Simulation summary

At the GGA-PBEsol level, Nb2V2CN3 (P2/m) shows a bulk modulus of 332 GPa.

At the PET-OMAD-S (machine-learned potential) level, Ba2ScSnO6 (Fm-3m) shows a bulk modulus of 133 GPa.

According to GGA-PBEsol, Pb4Cd2Se3STe2 (Cm) has a bulk modulus of 56 GPa.

According to GGA-PBEsol, PtCuGa (P63/mmc) has a bulk modulus of 192 GPa.

At the HSE level, YNi4In (F-43m) shows a bulk modulus of 141 GPa.

According to GGA-PBEsol, MgZnZrTiN4 (P2/m) has a bulk modulus of 205 GPa.

According to r²SCAN, TaAuCo (P63/mmc) has a bulk modulus of 228 GPa.

At the GGA-PBEsol level, YHfZr2N (P4/mmm) shows a bulk modulus of 124 GPa.

According to GGA-PBEsol, BaW2S6 (C2/m) has a bulk modulus of 49 GPa.

At the GGA-PBEsol level, In4P2AsSb (P-42m) shows a bulk modulus of 56 GPa.

At the r²SCAN level, IrPd (P-6m2) shows a bulk modulus of 277 GPa.

According to GFN1-xTB (tight binding), Pb4Se2STe (Cmmm) has a bulk modulus of 102 GPa.

According to PET-OMat-S (machine-learned potential), Mo5Ir (Cmmm) has a bulk modulus of 250 GPa.

According to MACE-MPA-0 (machine-learned potential), Rh2PtInB (P4/mmm) has a bulk modulus of 193 GPa.

According to PBEsol+SOC, MgCd2STe2 (P3m1) has a bulk modulus of 43 GPa.

At the GGA-PBEsol level, YScIn2N4 (C2/m) shows a bulk modulus of 181 GPa.

According to PET-OMAD-S (machine-learned potential), Cu2HgSnSe2Te2 (C2) has a bulk modulus of 53 GPa.

According to PET-OMat-S (machine-learned potential), Na2SiN2 (C2/m) has a bulk modulus of 41 GPa.

According to GGA-PBEsol, TaNiCu2 (P4mm) has a bulk modulus of 193 GPa.

At the PET-OMAD-S (machine-learned potential) level, LaNbO4 (P2/c) shows a bulk modulus of 110 GPa. When LaNbO4 (C2/c) is measured, the bulk modulus is 111 GPa.

According to PET-MAD-S 1.6 (machine-learned potential), Hf3NbC4 (P4/mmm) has a bulk modulus of 233 GPa.

According to GGA-PBEsol, ZrAuAl (F-43m) has a bulk modulus of 128 GPa.

At the GGA-PBEsol level, V3ZnC2 (P63/mmc) shows a bulk modulus of 202 GPa.

At the SevenNet-0 (machine-learned potential) level, RbFeSe2 (I-4m2) (remark: not the ground state) shows a bulk modulus of 25 GPa.